isolated neutral Be–Kr atom pair, lowest potential curve found, separated-atom asymptote set to zero / scalar-relativistic MP2 (remark: not checked against measurements) / interaction energy (0.35 Å apart): 901.5 eV / interaction energy (0.4 Å apart): 655.2 eV / interaction energy (0.45 Å apart): 480.2 eV / interaction energy (0.5 Å apart): 357.8 eV / interaction energy (0.6 Å apart): 211.0 eV / interaction energy (0.7 Å apart): 134.0 eV
orthorhombic Pbca (antipolar) Hf₀.₅Zr₀.₅O₂ doped with Y at a 6.25% cation-site fraction and O-deficient through 1.56% compensating and 1.56% uncompensated O-site vacancies, cell and ions relaxed to zero stress, single Hf₁₅Zr₁₅Y₂O₆₂ SQS cell / r2SCAN+rVV10 / effective coordination number of Y: 5.9 / mean bond length of Y: 2.246 Å / effective coordination number of Hf: 6.7 / mean bond length of Hf: 2.131 Å / effective coordination number of Zr: 6.6 / mean bond length of Zr: 2.146 Å
gaseous W(BCl2O)Cl5 / ωB97X-D3(BJ) / dipole moment: 0.66 D
gas-phase dissociative electron attachment e⁻ + HfCp(NMe2) → HfCp + NMe2⁻ / B2GP-PLYP-D3(BJ)//ωB97X-D3(BJ) (remark: not checked against measurements; spin-contaminated) / thermochemical threshold energy at 0 K: 3.51 eV